Simulation summary

[MACE-MPA-0 (machine-learned potential)] rhombohedral Li3 N8 Na1 Nb4 (space group R-3m, #166) (remark: doubtful: the cell and its end members may not have kept one structure): E_mix (ref. NaNbN2 and LiNbN2, both R-3m) = 17.45 meV/atom
[r2SCAN+D4] B1 N1, freestanding sheet: electron affinity χ = 0.8 eV
[r2SCAN+D3(BJ)-ATM] monoclinic Mg1 S3 Zn2 (space group Cm, #8), neutral V_Zn (site 1 of 4), 36 atoms/cell: net spin magnetisation per cell = 2 Bohr magnetons, highest spin moment of any atom = 0.313 Bohr magnetons
[vdW-DF-cx] Nb1 Pd1 Y1, slab cut parallel to the (110) plane, ca. 9 Å thick: N(E) within ~0.2 eV of EF = 1.068 states/eV per atom
[GGA-PBE] In3GaN4 (space group P-43m): speed of sound (shear waves, polycrystal) = 3.039 km s⁻¹, Debye temperature from elastic constants = 410.7 K
[HSE] O3 Sn2 Zn1, freestanding sheet: electron affinity χ = 2.5 eV
[GGA-PBEsol] orthorhombic N3 Nb2 Ru1 W1(1 0 0) (space group Imm2, #44), d_slab = 8.4 Å: electron work function = 3.7 eV
[GGA-PBE] MnRuP2 (space group P21/m), (001) surface, 12.0 Å film (remark: doubtful): electron work function = 5.1 eV